Compound  Space group  System  Method  Substitution energy [eV]
Ba2AgCu  Pmc21  La substituting for Ba (next to 4 Ag and 3 Cu), 1 in 16  PET-OMAD-S (machine-learned potential)  0.23